defective BaTiO3 (perovskite, 8 f.u. cell, 1 Ba vacancy + 1 O vacancy) (lowest arrangement found, stress-free, space group Cm, pseudocubic axes a ≤ b ≤ c) was studied in DFT-LDA (remark: not checked against measurements), where its lattice constant a equals 3.906 Å, its lattice constant b equals 3.906 Å, its lattice constant c equals 4.003 Å, its volume per formula unit equals 61.07 Å³, its mean bond angle at the anions that join octahedra equals 170.4 degrees and its largest deviation of a cell angle from 90° equals 0.1 degrees.

scandium-doped GaN, hexagonal BN-like polymorph with planarity enforced, 16.7% cation-site doping (clamped to the wurtzite phase's (0001) plane at -1% biaxial strain, one quasi-random Ga40Sc8N48 cell) was studied in DFT-LDA (remark: not checked against measurements), where its lattice constant a equals 3.176 Å and its lattice constant c equals 5.003 Å.

Within r2SCAN+rVV10, layered hexagonal AlN (layers constrained to be planar) with 25% of all cations replaced by B, exclusively in alternate basal planes (stress-free, Al36B12N48 cell) (remark: not checked against measurements) is found to have a lattice constant a of 3.254 Å and a lattice constant c of 4.026 Å.

perovskite BaTiO3 with 1 Ga for Ti and 1 Nb for Ti in 8 formula units (lowest arrangement found, stress-free, space group Cm, pseudocubic axes a ≤ b ≤ c) was studied in DFT-LDA (remark: not checked against measurements), where its lattice constant a equals 3.954 Å, its lattice constant b equals 3.954 Å, its lattice constant c equals 3.963 Å, its volume per formula unit equals 61.97 Å³ and its mean bond angle at the anions that join octahedra equals 176.0 degrees.

AlN:Zn,Hf (25 and 25 cat%, respectively), layered hexagonal structure with the layers fixed flat (stress-free, one quasi-random Al24Zn12Hf12N48 cell) was studied in GGA-PBEsol (remark: not checked against measurements), where its lattice constant a equals 3.451 Å and its lattice constant c equals 4.381 Å.

IrSrGe3 (#107) was studied in r2SCAN meta-GGA, where its lattice constant a equals 4.478 Å and its lattice constant c equals 10.101 Å.

Within r2SCAN meta-GGA, the polar Pca2₁ phase of ZrO2 with 6.25 cat.% Y and 6.25 cat.% Nb ((001) film at +2% biaxial strain, one quasi-random Zr28Y2Nb2O64 cell) (remark: not checked against measurements) is found to have a lattice constant a of 5.398 Å, a lattice constant b of 5.182 Å and a lattice constant c of 5.056 Å.

sphalerite-structure AlN:In (8.33 at.% of cations) (stress-free, one quasi-random Al44In4N48 cell) was studied in DFT-LDA (remark: not checked against measurements), where its lattice constant a equals 4.390 Å.

Within r2SCAN meta-GGA, W2C (#162) is found to have a lattice constant a of 5.226 Å, a lattice constant c of 4.745 Å and a formation energy (against diamond) of -0.03 eV per atom. Experiment gives W2C (P-31m) a = 5.184, c = 4.721 Å (ε-Fe2N type, powder, quenched from 2370-2670 K, neutron diffraction).

GaN (wurtzite), Sc content 8.33% of cation sites ((0001) film at -1% biaxial strain, one quasi-random Ga44Sc4N48 cell) was studied in r2SCAN+rVV10 (remark: not checked against measurements), where its lattice constant a equals 3.173 Å and its lattice constant c equals 5.220 Å.

Within r2SCAN meta-GGA, Chevrel-phase Mo3Te4 is found to have a lattice constant a (hexagonal axes) of 10.368 Å and a lattice constant c (hexagonal axes) of 11.911 Å.

CoSi2 (#225) (fluorite-type structure, under a constant hydrostatic pressure of 8 GPa) was studied in r2SCAN meta-GGA, where its lattice constant a equals 5.247 Å. Measurements on CoSi2 (fluorite, Fm-3m) at ambient pressure find a = 5.36 Å (298 K).